Q: What does r²SCAN+rVV10 give for the P4/mmm MnAl (001)/I4̄2d ZnSnAs₂ (100) interface (remark: this method failed a lab check: work of separation)?
A: The work of separation is 2.20 J/m2.

Task: estimate the r²SCAN with HSE06 band edges result for largely disordered La on amorphous HfSiO4 with 4.5 O/nm² between them (remark: a learned potential made the glass; doubtful).
Answer: EF − Ev at the interface 5.127 eV

Task: estimate the r²SCAN+rVV10 result for the R3̄m Bi (0001)/P6/mmm ThNi₂ (101̄1) interface.
Answer: work of separation 1.52 J/m2, shortest nearest-neighbor distance across the interface 2.63 Å and contact potential Vc 0.73 eV

Task: estimate the r²SCAN+rVV10 result for the I4̄2d CdSnP₂ (101)/F4̄3m SiC (110) interface.
Answer: work of separation 1.97 J/m2, shortest nearest-neighbor distance across the interface 1.84 Å and interface dipole 0.16 eV

Q: What does HSE06 hybrid DFT give for F4̄3m AlP (110) deposited on P4̄m2 AlGaAs₂ (112) [zincblende (110)], lattice match 2 (remark: not checked against measurements)?
A: The barrier height for holes going from the film to the substrate is -0.94 eV and the barrier height for electrons going from the substrate to the film is -0.45 eV.

Task: estimate the r²SCAN+rVV10 with HSE06 band edges result for ML ZrS₂ supported on In (101) (remark: this method failed a lab check: a barrier's change between two contacts, against spectra).
Answer: Ec − EF at the interface 0.283 eV and EF − Ev at the interface 1.703 eV

Q: What does r2SCAN meta-GGA give for amorphous Mg1O0.86N0.1 on 4H-SiC (remark: a learned potential made the glass)?
A: The dielectric layer mass density is 2.930 g cm⁻³ and the gate dielectric optical permittivity ε_opt is 3.139.

Q: What does r²SCAN+rVV10 give for I4̄2d CdSiAs₂ (101) deposited on I4̄2d AgGaSe₂ (101), lattice match 2 (remark: this method missed its lab check)?
A: The barrier height for holes going from the film to the substrate is 0.63 eV and the barrier height for electrons going from the substrate to the film is 0.92 eV.

Q: What does r2SCAN meta-GGA give for the interface between crystalline TaTiC₂ and HfO₂, with 4.5 O/nm² at the interface (remark: a learned potential made the glass; this method failed its lab check)?
A: The WF_eff is 3.634 eV.

Q: What does r²SCAN+rVV10 give for Pm-3m Fe4N(100) on Fm-3m LaSe(100)?
A: The work of separation is 1.91 J/m2, the shortest nearest-neighbor distance across the interface is 2.16 Å and the contact potential Vc is 1.78 eV.

Task: estimate the r²SCAN+rVV10 result for Fm-3m CaSe(100) on P213 RuSi(100).
Answer: work of separation 1.09 J/m2, shortest nearest-neighbor distance across the interface 2.64 Å and interface dipole -1.04 eV

Task: estimate the r2SCAN meta-GGA result for the interface between VRh₃ and AlGaAs₂ (001).
Answer: interface energy per unit area 0.50 J/m2

Q: What does HSE06+SOC give for the AlP₀.₆₈₇₅As₀.₃₁₂₅–Al₀.₆₈₇₅In₀.₃₁₂₅P heterointerface on a (001) GaAs substrate?
A: The barrier height for electrons going from the first layer to the second layer is 0.171 eV, the barrier height for holes going from the first layer to the second layer is 0.035 eV, the calculated band gap of the first layer is 1.880 eV and the calculated band gap of the second layer is 2.087 eV.

Task: estimate the r²SCAN+rVV10 result for the Fd3̄m YIr₂ (111)/C2/c SrAl₄O₇ (100) interface (remark: this method failed a lab check: work of separation).
Answer: work of separation 2.00 J/m2

Q: What does r²SCAN with HSE06 band edges give for the interface between ScPd and diamond (111) (remark: this method failed its lab check)?
A: The Ec − EF at the interface is 4.12 eV and the EF − Ev at the interface is 1.18 eV.

Task: estimate the r²SCAN+rVV10 with HSE06 band edges result for Fm3̄m PbSe (100) deposited on Cm B₄C (010).
Answer: barrier height for holes going from the film to the substrate 1.47 eV